DFT (PBEsol) gives a Pt dopant on a Pd site (Pt_{Pd}) in MnP-type PdSi (#62) (1 in 16) a substitution energy of -0.28 eV.